First-principles data

- MgCd4Se2Te3(010) surface [Cm, No. 8], t_film = 8.9 Å: r2SCAN+rVV10 ionization energy 5.84 eV
- V2CSi [P6_3/mmc, No. 194], neutral silicon on the vanadium site, supercell size: 32 atoms, reference: pure elements: TM (remark: doubtful: it includes the strain energy of another functional's geometry) formation enthalpy 3.19 eV
- intermetallic Ti2TaMo6 [C2/m, No. 12]: MACE-MPA-0 (machine-learned potential) cell volume per atom 16.0 Å3/atom
- La8Zn, (110) film, about 8 Å thick ({100} on the underlying cubic axes), with Ce for the outermost La: DFT (PBEsol) net spin moment 0.98 Bohr magnetons per atom